Simulation summary

clean TiN(100) slab, surface Ti atom (bonded to 5 N, and to C of the adsorbate; 0.1 Å above the adsorbate-free surface's top heavy atom) beside the adsorbed product of the step AlEt3 → AlEt2* + Et*, coverage 0.86 per nm² by r2SCAN on r2SCAN+rVV10 geometries (remark: the product may have lower forms) -> atoms-in-molecules (AIM) charge on Ti in the ground state 1.92 e, final-state partial charge on Ti from Bader analysis, including the charge of the core hole 1.54 e
adsorbate-free Ti (0001) facet, surface Ti atom (bonded to 12 Ti, and to W of the adsorbate; 0.6 Å below the adsorbate-free surface's top heavy atom) beside the adsorbed product of the step WCl5 → WCl4* + Cl*, coverage 0.84 per nm² by r2SCAN on r2SCAN+rVV10 geometries (remark: the product may have lower forms) -> atoms-in-molecules (AIM) charge on Ti in the ground state 0.22 e, final-state partial charge on Ti from Bader analysis, including the charge of the core hole -0.50 e
amorphous HfO2 between TiN(001) electrodes, Ti atom (bonded to 5 N at 1.98 to 2.17 Å and 1 F at 2.03 Å; bonded to the added F; in the electrode's outer plane) at interstitial F (1.7 Å into the amorphous HfO2 from the electrode's outer plane) in a stack by r²SCAN (remark: one small model of the interface; the stack has a lower, rebuilt form; includes a wider rearrangement of the stack; atoms move off their sites) -> titanium net charge from Bader partitioning of the ground-state density 1.86 e
diniobium nitride (Nb<sub>2</sub>N) in P-31m, No. 162, diffusion of interstitial titanium by r²SCAN -> QTAIM charge of Ti in the ground-state configuration 0.48 e, magnetic moment of Ti in the lowest-energy state 0 μB, relaxation volume in the lowest-energy state 18.4 Å³, shortest Ti-N distance in the lowest-energy state 2.22 angstrom, shortest Ti-Nb distance in the lowest-energy state 2.30 angstrom
hydroxylated anatase TiO2(001), with 4.7 terminal OH per nm², surface Ti atom (bonded to 6 O; 1.5 Å below the adsorbate-free surface's top heavy atom) beside reacted SiH2I2 (split into H2ISi (on O) and I (on Ti)), coverage 0.78 per nm² by r2SCAN on r2SCAN+rVV10 geometries (remark: the real surface's full reconstruction is left out; other products may be lower) -> atoms-in-molecules (AIM) charge on Ti in the ground state 2.30 e
niobium trialuminide (NbAl<sub>3</sub>) in I4/mmm, No. 139, vacancy-mediated titanium diffusion, on Al's site, paired with a vacancy of Al by r²SCAN -> net Bader charge of the Ti atom in the transition state 1.07 e, magnetic moment of Ti at the transition state 0 μB, saddle-point relaxation volume 2.1 Å³, shortest Ti-Al interatomic distance at the saddle point 2.73 angstrom, shortest Ti-Nb interatomic distance at the saddle point 2.80 angstrom
TiN(111)–orthorhombic Hf<sub>0.5</sub>Zr<sub>0.5</sub>O<sub>2</sub>–TiN(111) sandwich structure with its oxygen content raised by 5.6 atoms/nm², Ti atom (bonded to 3 N at 2.08 to 2.09 Å and 2 O at 2.17 to 2.28 Å; 3.3 Å from the defect's centre; in the electrode's outer plane that the polarization points towards) at H on O's site (1.9 Å into the orthorhombic Hf0.5Zr0.5O2 from the electrode's outer plane that the polarization points towards) in a stack by r²SCAN (remark: one small model of the interface; the oxide has a head-to-head domain wall) -> titanium net charge from Bader partitioning of the ground-state density 1.43 e
an extra Ti atom in hydrogenated amorphous silicon nitride (SiN:H) with 20% H, charge 0, mean over cells' lowest sites by r²SCAN (remark: the glass is a bond-switching model) -> Bader charge of Ti 1.62 e, total magnetic moment 1.5 μB
BP in F-43m, Ti on B's site at the coherent twin boundary on (111), a rotation twin, charge +1 by r2SCAN (VASP) -> titanium Bader net charge at the nearest site to the fault plane 1.4 e, d<sub>min</sub>(Ti–P) at the site closest to the fault plane 2.228 angstrom, off-site shift Δr(Ti) at the site closest to the fault 0.88 angstrom, titanium Bader net charge away from the fault (bulk-like site) 1.4 e, shortest nearest-neighbour distance d(Ti–P) at a site remote from the fault 2.234 angstrom, off-center displacement of Ti far from the fault 0.84 angstrom
adsorbate-free Rh (111) facet, Ti atom (bonded to 4 I, and to 4 Rh of the surface) of intact adsorbed TiI4, coverage 1.01 per nm² by r2SCAN on r2SCAN+rVV10 geometries (remark: partly dissociated, with a bond stretched by over 18%; at best metastable, as a reacted form is lower) -> atoms-in-molecules (AIM) charge on Ti in the ground state 1.40 e, final-state partial charge on Ti from Bader analysis, including the charge of the core hole 1.05 e, Bader electrons gained by the adsorbate upon core-hole creation (overestimates the charge transfer) 1.23
clean C54 TiSi<sub>2</sub>(001) surface, surface Ti atom (bonded to H and 8 Si, and to C of the adsorbate; level with the adsorbate-free surface's top heavy atom; one of 2 alike) beside intact adsorbed Ti(OiPr)4, coverage 0.64 per nm² by r2SCAN on r2SCAN+rVV10 geometries (remark: the thin slab distorts; the surface is metastable, as it has a lower form) -> atoms-in-molecules (AIM) charge on Ti in the ground state 1.24 e, final-state partial charge on Ti from Bader analysis, including the charge of the core hole 0.84 e
monoclinic hafnium oxide in P2<sub>1</sub>/c, No. 14, pair made of sulfur at the oxygen position and titanium at the hafnium position (S<sub>O</sub>–Ti<sub>Hf</sub>), charge +2, on the O site with 3 Hf at 2.04 to 2.14 Å, atom: Ti with 6 O at 1.94 to 2.19 Å and 1 S at 2.33 Å, part of the defect by r²SCAN -> QTAIM atomic charge of Ti in the ground state 2.20 e
metal-insulator-metal stack (monoclinic HfO<sub>2</sub>(001), Ti<sub>3</sub>AlC(001) electrodes), Ti atom (bonded to 1 O at 2.15 Å, 1 C at 2.15 Å, 1 B at 2.23 Å and 2 Al at 2.78 to 2.88 Å; bonded to the added B; in the electrode's outer plane) at interstitial B (0.6 Å outside the electrode's outer plane) in a stack by r²SCAN (remark: one small model of the interface; the stack's own moments are left out) -> titanium net charge from Bader partitioning of the ground-state density 1.32 e
molybdenum monocarbide (MoC) in P-6m2, No. 187, additional atom of titanium, having taken the site of one Mo, which it pushed off by r²SCAN -> Bader charge on Ti 1.53 e, local magnetic moment on Ti 0 μB, relaxation volume 17.6 Å³, minimum Ti-C distance 2.04 angstrom, minimum Ti-Mo distance 2.31 angstrom
titanium in place of an tantalum atom in amorphous Ir<sub>45</sub>Ta<sub>55</sub>, mean over sites by r²SCAN (remark: a learned potential made the glass) -> Bader charge of Ti 1.25 e, Ti Bader volume 9.6 Å³, magnetic moment of Ti 0 μB, NN distance around Ti 2.57 angstrom